Simulation summary

gaseous SF5⁻, singlet, anion of: sulfur pentafluoride by ωB97X-D3(BJ) -> distance from the S centre to the nearest ligand F atom 1.601 Å, longest center-to-ligand S–F distance 1.730 Å, minimum F-S-F angle 85 °, largest F–S–F bond angle 170 °